* tetragonal Sc4Te4Se (space group I4/m): r2SCAN shear modulus 36 GPa, tensile modulus 88 GPa
* monoclinic strontium mercury hafnium oxide (Sr16HgHf7O32) (space group P2/m): r2SCAN shear modulus 56 GPa, tensile modulus 146 GPa
* tetragonal sodium zinc nickel oxide (Na2ZnNiO4) (space group P4_122): r2SCAN shear modulus 77 GPa, tensile modulus 195 GPa
* Ta2W9Sn (space group I4/mmm): r2SCAN shear modulus 121 GPa, tensile modulus 313 GPa